Simulation summary

Q: What does r²SCAN give for an O atom (bonded to 1 In, 1 Ga and 1 Zn; 2.89 Å from the defect) at interstitial H (charge -1; as H on metal; nearest metals Ga at 1.7 Å, Zn at 1.8 Å, Ga at 3.1 Å, In at 3.4 Å and In at 3.5 Å) in amorphous InGaZnO₄ with a low mass density of 4.75 g cm⁻³ (remark: not checked against measurements; a learned potential made the glass; usually not the lowest form at this charge; without the cell's charged background, about 0.2 eV higher per unit of positive charge; with the core hole its sign may differ)?
A: The initial-state O 1s core-level shift (CLS) from the mean O binding energy in the defect-free film is -0.25 eV and the O 1s binding energy shift in the initial-state approximation, relative to the same atom without the defect is -0.44 eV.